Simulation summary

When a complex of silicon at the hafnium position and an interstitial nitrogen atom (Si_{Hf}–N_{i}) in m-HfO2 is calculated with HSE06, the metastable transition level (5+/4+) above Ev is 0.73 eV, the metastable transition level (5+/4+) below Ec is 4.95 eV, the metastable transition level (4+/3+) above Ev is 0.10 eV, the metastable transition level (4+/3+) below Ec is 5.59 eV, the metastable donor level (+/0) above Ev is 2.79 eV and the metastable donor ionization energy (+/0) is 2.90 eV.